formula; space group; functional; heat of formation [eV atom⁻¹]
RuCuGa; P4/nmm, #129; DFT-HSE06; -0.17
KLiTlSb; R3m; AM05; -0.38